Calculated properties

a 6-layer stack of MoS2 in AbA BcB CaC BcB CaC BcB stacking, sites lettered from the bottom, anions in capitals by r2SCAN+rVV10 (remark: not checked against measurements) => layer-projected weight of the valence band maximum (VBM) on layer 6 from the bottom 4 %, energy of the conduction band bottom at K with the top-side vacuum level set to zero -4.439 eV, fraction of the CBM state localized on layer 1 from the bottom 100 %, fraction of the CBM state localized on layer 2 from the bottom 0.00 %, fraction of the CBM state localized on layer 3 from the bottom 0.00 %, fraction of the CBM state localized on layer 4 from the bottom 0.00 %